Calculations on Cu2GeTeS2 in Imm2 with r²SCAN yield a net spin moment of 0.00 μB per atom. Calculations on Th3As4 in I-43d with r2SCAN+rVV10 yield a net spin moment of 0.00 μB per atom. With r2SCAN+U, we obtain for Ca4Mn3O10 in Pbca a net spin moment of 0.00 μB per atom. With PBEsol, we obtain for SrZrO3 in Pnma a net spin moment of 0.00 μB per atom.